First-principles data

At the RPBE level, Ti diffusion along the fcc Cu Σ3[1-10](111) STGB (remark: the same calculation in r2SCAN missed its lab check) shows a ΔE_seg (reference: most stable solute site in bulk Cu, negative = segregation favored) of 0.01 eV.